DFT results

clean C54-TiSi2(001), C atom (bonded to 3 H and F) of intact adsorbed CH3F, coverage 0.64 per nm² by r2SCAN on r2SCAN+rVV10 geometries (remark: the thin slab distorts; the surface is metastable, as it has a lower form) -> Bader charge of C (ground state) 0.41 e, Bader charge of C (with the core hole, counting its charge) -0.69 e, adsorbate's gain of Bader electrons with the core hole (which overstates the charge transfer) 0.71
Si0.5Ge0.5(100)-(2×1) with the dangling bond of every dimer atom saturated by one Cl, C atom (bonded to 3 H and N; C-N 1.45 Å; one of 6 alike) of intact adsorbed Hf(NMe2)4, coverage 0.82 per nm² by r2SCAN on r2SCAN+rVV10 geometries (remark: one random arrangement of the alloy; at best metastable, as a reacted form is lower) -> Bader charge of C (ground state) 0.37 e, Bader charge of C (with the core hole, counting its charge) -0.78 e, adsorbate's gain of Bader electrons with the core hole (which overstates the charge transfer) 0.13, range of the initial-state C 1s shifts over the like atoms (highest less lowest) 0.27 eV
clean (10-10) surface of AlN, C atom (bonded to O and Mo, and to N of the surface; C-O 1.33 Å, C-Mo 2.22 Å, C-surface N 1.35 Å) of intact adsorbed Mo(CO)6, coverage 1.08 per nm² by r2SCAN on r2SCAN+rVV10 geometries (remark: a bond of the surface opens; less sure, as electrons probably drifted into a level that the hole pulls down) -> Bader charge of C (with the core hole, counting its charge) 0.07 e, adsorbate's gain of Bader electrons with the core hole (which overstates the charge transfer) 0.93
added carbon atom in amorphous Ta36Si14N50, in one cell, at the most stable site, with nearby atoms Si 1.91, Ta 2.08, Ta 2.15, Ta 2.28 Å away by DFT-r2SCAN (remark: a most stable site has a host atom moved to another place, and a lower one may have been missed; a learned potential made the glass) -> Bader charge of C -1.98 e, rough partial volume of C 2.6 Å³, largest displacement of a host atom (one of N) 2.05 Å